First-principles data

selenium (space group P3_121), neutral selenium vacancy (V_Se), 27-atom simulation cell, -1% equibiaxial strain parallel to (0001) by r2SCAN meta-GGA => calculated widest DOS gap near the Fermi level EF 0.272 eV, calculated gap between the highest occupied and lowest unoccupied levels 0.000 eV; vs experimental value: undoped Se (hexagonal, P3121): band gap = 1.74 eV (300 K, direct)
(0001)-oriented β-silicon nitride surface, thickness t = 5.8 Å by LAK => ionization potential 6.44 eV